Computed values

Formula	Space group	Case	Functional	Remark	Result
Ca2Mg3Ag	P63/mmc	-	HSE06 hybrid DFT	-	density of states within about 0.4 eV of the Fermi level 0.516 states/eV per atom
(010)-oriented HfGeO4 surface	P21212, no. 18	10.0 Å thin film	GGA-PBEsol	-	surface energy 1.3 J/m2
ordered BaAs1.5P1.5	Cm, no. 8	-	r2SCAN meta-GGA	-	volume 27 Å³/atom
(100)-oriented FeIr2Rh surface	I4/mmm, no. 139	5.7 Å thin film	DFT-LDA	-	work function 5.2 eV
Rh3Ni2	I4/mmm, no. 139	Ag_Rh center (next to 4 Ni and 8 Rh), 1/15 substitution	r2SCAN meta-GGA	-	density of states within about 0.4 eV of the Fermi level 1.574 states/eV per atom
α-TiAu	-	Co_Ti center, 1/16 substitution	PBEsol+DMFT	-	largest lasting moment of a d shell in the paramagnet 0.901 μB; largest instantaneous moment of a d shell 1.668 μB
HgTeCl	P-1, no. 2	-	DFT-LDA	-	hole mass (harmonic mean over directions) 0.289 m_e
BaPdNiO4	Imma, no. 74	La_Ba center, 1/4 substitution	PBEsol+DMFT	-	largest lasting moment of a d shell in the paramagnet 1.868 μB; largest instantaneous moment of a d shell 1.909 μB
Ca2MgPd3Sb4	P-4m2, no. 115	Cd_Ca center, 1/8 substitution	r2SCAN meta-GGA	-	substitution energy 3.0 eV
(010)-oriented Pb2FeBiO6 surface	C2/m, no. 12	5.7 Å thin film	HSE06 hybrid DFT	not the ground state	largest spin moment on one atom 2.408 μB
Ru2NiCuAl4	I4mm, no. 107	-	r2SCAN+rVV10	-	calculated band gap 0.0 eV
Al4CO4	Cmc21, no. 36	P_O center (site 2 of 3), 1/16 substitution	r2SCAN meta-GGA	doubtful	net spin moment of the cell 0.500 μB; largest spin moment on one atom 0.178 μB